Calculated properties

Crystal; Space group; Case; Functional; Result; lab value
AlTiMg₆B₄; P6̄m2; -; r2SCAN meta-GGA; "α_sol (flat surface) 19 %; LSPR quality factor −ε′/ε″ (λ = 532 nm) 1.22; reflectivity at 532 nm 77 %; visible light transmittance of a film 10 nm thick 24 %"; -
PbI₂; P6₃/mmc; carriers: electrons; PBEsol, with the gap widened to HSE06's; "ε_∞ (scissor-corrected to the HSE06 gap) 5.4; static dielectric constant ε_0 with a scissor correction to the HSE06 gap 11.3"; -
Sr3ZnTa2O9; P-3m1; -; HSE06 hybrid DFT; calculated smallest direct gap 5.29 eV; -
RbH₂PO₃; P1; -; HSE06 hybrid DFT; net spin moment 0.00 μB/atom; -
rock-salt ScC; -; -; r2SCAN meta-GGA; "density 3.69 g cm⁻³; E_compound − E_competing phases 345 meV per atom; cohesive energy 6.07 eV atom⁻¹; density of states at the Fermi energy 0.68 per eV per atom"; density 3.59 g/cm³
Y₂P; R3̄m; -; r2SCAN meta-GGA; "λ_ep⟨(ħω)²⟩ with the r²SCAN functional 106 meV²; Allen-Dynes logarithmic average frequency ω_ln calculated with the r2SCAN functional 13.7 meV"; -
ScTlS₂; P6₃/mmc; -; r2SCAN meta-GGA; enthalpy of formation -1.59 eV atom⁻¹; -
BiLaTe; P4/nmm; -; r2SCAN with spin-orbit coupling; "band gap calculated with r2SCAN including spin-orbit coupling 0.00 eV; topologically nontrivial band gap (r2SCAN) 0.00 eV"; -